First-principles data

According to r2SCAN, Ta₃Pt₄(110) (space group I4/mmm) (film 7.1 angstroms in thickness) has a WF of 4.77 eV.
At the revTPSS level, Pb substituting for Sb (site 2 of 3) in a sheet of BiSb3SeTe5 (1 in 6) (remark: doubtful) shows a WF of 5.13 eV.
According to rev-vdW-DF2, a slab model of the (100) surface of Pt₈Al (t_film ≈ 8 Å, surface ∥ parent {110}_cubic) has a WF of 5.47 eV.
At the r2SCAN level, ordered W₀.₅Mo₀.₅Si(110) (space group P4mm) (film 11.2 angstroms in thickness) shows a WF of 4.51 eV.
At the r2SCAN level, La₃NTeSe(010) (space group P2₁/m) (film 4.2 angstroms in thickness) shows a WF of 2.28 eV.
At the r2SCAN level, the (110) surface of Fe5Co3PdNi (space group P4mm) (3.8 Å film) shows a WF of 4.71 eV.
At the r2SCAN level, Sr₅Ga₂(001) (space group C2/c) (film 12.1 angstroms in thickness) shows a WF of 2.77 eV.
At the PBEsol level, Nb₆Mo(100) (space group C2/m) (film 5.1 angstroms in thickness) shows a WF of 4.14 eV.
At the r2SCAN level, Au₃Ag₃In₂(112̄0) (space group P3m1) (film 4.4 angstroms in thickness) shows a WF of 4.54 eV.
At the r2SCAN level, a slab model of the (010) surface of Ru₂PtGa₃ (≈13-Å-thick layer, film plane {110} in the underlying cubic frame, outermost Ru exchanged for Ir) (remark: doubtful) shows a WF of 4.95 eV.
At the r2SCAN level, a slab model of the (010) surface of Ga (gallium) (approx. thickness 12 Å, Al instead of the outermost Ga) shows a WF of 4.40 eV.
At the HSE06 level, Nb₃W₃Mo₂(010) (space group Immm) (film 9.0 angstroms in thickness) shows a WF of 4.66 eV.
At the r2SCAN level, a slab model of the (100) surface of MnPd₂Ga (thickness ≈ 8 Å, indexed as {110} in the underlying tetragonal cell, In substituted for the outermost Ga) shows a WF of 4.32 eV.
At the r2SCAN level, MgRuAs(101̄0) (space group P6̄2m) (film 17.3 angstroms in thickness) shows a WF of 4.21 eV.
According to r2SCAN+D4, La₅GaSe₄(100) (space group I4/m) (film 4.8 angstroms in thickness) has a WF of 2.62 eV.
At the vdW-DF-C09 level, a (0001) slab of Fe₃Si (triiron silicide) (space group P6₃/mmc) (film 4.1 angstroms in thickness) shows a WF of 4.97 eV.